{"compound": "CH7P7O4", "space_group": "Pc", "system": "at 4.5 GPa", "method": "rVV10", "remark": "doubtful", "electron effective mass [m_e]": 1.70}
{"compound": "Mo3VTe8", "space_group": "Imm2", "method": "MS0", "remark": "doubtful: it includes the strain energy of another functional's geometry", "formation energy from the elements [eV per atom]": -0.27}
{"compound": "Pd₃PtNi₆", "space_group": "Pm", "system": "Pm ordering, 54% unlike pairs", "method": "r2SCAN", "cell volume per atom [A^3/atom]": 12.6}
{"compound": "TaVPd", "space_group": "P4mm", "system": "under an applied pressure of 4.5 GPa", "method": "WC", "DOS within ~0.2 eV of EF [states/eV per atom]": 0.905}
{"compound": "Mg₃MnO₄", "space_group": "Pmmm", "system": "-1.6% (010) biaxial strain", "method": "LDA", "calculated bandgap [eV]": 1.19}
{"compound": "CO₂ phase III", "method": "HISS", "calculated smallest direct gap [eV]": 9.776, "hole eff. mass (directional harmonic avg.) [m_e]": 2.878}
{"compound": "BaCuPSe₄", "space_group": "I4̄", "method": "r2SCAN0", "calculated smallest direct gap [eV]": 3.459}
{"compound": "Pt₃Cu₇", "space_group": "Cm", "method": "BEEF-vdW", "DOS within ~0.2 eV of EF [states/eV per atom]": 0.410}
{"compound": "ordered Mg₀.₅Hg₀.₂₅Zn₀.₂₅S", "space_group": "P3m1", "method": "TPSS", "calculated smallest direct gap [eV]": 1.281}
{"compound": "Ca₂Al₂O₅", "space_group": "Immm", "method": "evGW0@r2SCAN", "calculated smallest direct gap [eV]": 4.913}
{"compound": "chalcopyrite AgAlSe2", "space_group": "I-42d", "system": "+1.6% uniaxial strain along [110], other dimensions held", "method": "HSE06", "calculated bandgap [eV]": 2.31, "lab value": "unstrained AgAlSe2 (chalcopyrite, I-42d): band gap 2.55 eV"}
{"compound": "MgBi₂O₆", "space_group": "P4₂/mnm", "system": "uniaxially strained by -1.5% along [110]", "method": "B3PW91", "calculated bandgap [eV]": 1.34, "lab value": "MgBi2O6 (P42/mnm): band gap 1.8 eV (approximate, n-type conducting)"}
{"compound": "CsInI₃", "space_group": "R3̄", "method": "PBEsol", "ρ_calc [g/cm3]": 4.793, "mean nearest-neighbor separation [angstrom]": 3.210, "unit cell dimension a [angstrom]": 8.522, "unit-cell parameter c [angstrom]": 20.77, "average I-site bond length (2 nearest neighbors) [angstrom]": 3.016}
{"compound": "TaNiGa", "space_group": "P6̄2m", "system": "-1% (0001) biaxial strain", "method": "r2SCAN", "DOS within ~0.2 eV of EF [states/eV per atom]": 0.386, "energy difference ΔE with respect to the unstrained lattice [meV atom⁻¹]": 2.013, "average in-plane stress (σxx + σyy)/2 (tensile > 0) [GPa]": -2.446}
{"compound": "YLuCu₄O₈", "space_group": "I4̄", "method": "PBEsol", "cell volume per atom [A^3/atom]": 10.6}
{"compound": "In₃BNAs₃", "space_group": "Cm", "method": "MS0", "DOS within ~0.2 eV of EF [states/eV per atom]": 0.129}
{"compound": "As2S2Se", "space_group": "Immm", "method": "LDA", "lowest zone-centre optic mode frequency (negative when imaginary) [cm-1]": -151.7}
{"compound": "MgHfPtZn", "space_group": "P4₂/mmc", "system": "+1.2% (001) biaxial strain", "method": "r2SCAN", "unit cell dimension a [angstrom]": 4.608, "unit-cell parameter c [angstrom]": 6.450, "ρ_calc [g/cm3]": 11.23, "mean nearest-neighbor separation [angstrom]": 2.812, "shortest bond length from Zn to its first coordination sphere [angstrom]": 2.812, "largest Zn–ligand distance in the first coordination shell [angstrom]": 2.812}
{"compound": "Ba2CaAs2", "space_group": "Cmc21", "method": "r2SCAN", "ρ_calc [g/cm3]": 4.275, "mean nearest-neighbor separation [angstrom]": 3.067, "unit cell dimension a [angstrom]": 4.774, "unit cell dimension b [angstrom]": 18.08, "unit-cell parameter c [angstrom]": 8.364, "average Ca-site bond length (4 nearest neighbors) [angstrom]": 2.944}
{"compound": "WMo₂S₂Te₄", "space_group": "P3m1", "system": "uniaxially strained by +1% along [112̄0]", "method": "rev-vdW-DF2", "cell volume per atom [A^3/atom]": 23.5}
{"compound": "MoRh₆Ga", "space_group": "P4/mmm", "system": "uniaxially strained by -1.2% along [100]", "method": "r2SCAN+SOC", "DOS within ~0.2 eV of EF [states/eV per atom]": 0.610}
{"compound": "Ti3NiS6", "space_group": "R-3", "method": "WC", "remark": "doubtful: it includes the strain energy of another functional's geometry", "formation energy from the elements [eV per atom]": -1.31}
{"compound": "ordered In₀.₂₅Al₀.₇₅Sb₀.₆₂₅As₀.₃₇₅", "space_group": "P3m1", "system": "biaxially strained by -1.5% in the (0001) plane, cell otherwise fixed", "method": "HSE06", "strong-absorption edge at α = 10 × 10⁴ cm⁻¹ [eV]": 2.796, "reflectance at 589 nm [%]": 31.68, "refractive index n (λ = 589 nm)": 3.569, "absorption index k at 589 nm": 0.145, "refractive index n (λ = 193 nm)": 1.147, "absorption index k at 193 nm": 2.548}
{"compound": "Ti₂VTe₄", "space_group": "P1̄", "system": "+0.8% (001) biaxial strain", "method": "CHGNet 0.3.0 (machine-learned potential)", "energy difference ΔE with respect to the unstrained lattice [meV atom⁻¹]": 0.316, "average in-plane stress (σxx + σyy)/2 (tensile > 0) [GPa]": 0.275}